Simulation summary

TPSS gives ScInO3 (space group R3c) (-0.75% biaxial strain in the (10-10) plane) an effective mass of electrons of 0.39 m_e.

PBE+D3(BJ) predicts that WSTe (space group R3m) (at 4 GPa) has an effective mass of electrons of 0.38 m_e.

PBEsol predicts that SiGe5N8 (space group Pm) (+0.75% biaxial strain in the (001) plane) has an effective mass of electrons of 0.29 m_e.

r²SCAN predicts that LiBiO3 (space group R-3, No. 148) (in the unit cell of LiNbO3) has an effective mass of electrons of 0.41 m_e.